Simulation summary

* monoclinic Ti2Ta2C3 in C2/m, monoclinic: r²SCAN mean distance from Ta to its 4 nearest neighbours 2.164 Å